Calculated properties

Within HSE06, Sr6GeN2 in C2/m (remark: doubtful: it includes the strain energy of another functional's geometry) is found to have a formation energy of -0.43 eV/atom.
Within PBEsol, Nb substituting for Mo in W3Mo in C2/m (1 in 8) is found to have a substitution energy of -0.35 eV.